Simulation summary

As1 Ga1 In1 P1 (space group I2_12_12_1), -0.5% uniaxial strain along [010] by HSE06@PBE -> calculated lowest direct band-gap energy E_dir 1.118 eV